Computed values

We ran binary-encounter-Bethe (BEB) theory on G0W0 levels//ωB97X-D3(BJ) on gaseous RuCp(allyl)(CO) (name: (allyl)(carbonyl)(cyclopentadienyl)ruthenium) (remark: not checked against measurements) and found that its maximum total ionisation cross section by electron impact is 30.2 Å² and its energy of the electron-impact ionisation cross-section maximum is 74 eV.
We ran binary-encounter-Bethe (BEB) theory on Hartree-Fock orbitals with an ωB97M-V threshold on gaseous InF3(CO) (name: carbonyltrifluoroindium) (remark: this method missed its lab check) and found that its maximum total ionisation cross section by electron impact is 8.77 Å².
When gaseous AsH3 (name: arsine) is calculated with binary-encounter-Bethe (BEB) theory on Hartree-Fock orbitals with an ωB97M-V threshold (remark: this method missed its lab check), the maximum total ionisation cross section by electron impact is 5.26 Å².
We ran binary-encounter-Bethe (BEB) theory on G0W0 levels//ωB97X-D3(BJ) on gaseous Si(NMe2)2(OMe) (name: bis(dimethylamido)(methoxo)silicon) (remark: this method missed its lab check) and found that its maximum total ionisation cross section by electron impact is 25.6 Å².
When gaseous AlH2(NiPr2) (name: (diisopropylamido)dihydridoaluminium) is calculated with binary-encounter-Bethe (BEB) theory on G0W0 levels//ωB97X-D3(BJ) (remark: this method missed its lab check), the maximum total ionisation cross section by electron impact is 24.0 Å².
We ran binary-encounter-Bethe (BEB) theory on Hartree-Fock orbitals with an ωB97M-V threshold on gaseous AlMe(NEtMe) (name: (ethylmethylamido)(methyl)aluminium) (remark: this method missed its lab check) and found that its maximum total ionisation cross section by electron impact is 16.7 Å².
When gaseous FeO(OH)2 (name: dihydroxooxoiron) is calculated with binary-encounter-Bethe (BEB) theory on G0W0 levels//ωB97X-D3(BJ) (remark: not checked against measurements), the maximum total ionisation cross section by electron impact is 9.13 Å² and the energy of the electron-impact ionisation cross-section maximum is 102 eV.
We ran binary-encounter-Bethe (BEB) theory on Hartree-Fock orbitals with an ωB97M-V threshold on gaseous AlH(OH2) (name: aquahydridoaluminium) (remark: this method missed its lab check; a structure keeps a stray imaginary mode) and found that its maximum total ionisation cross section by electron impact is 7.38 Å².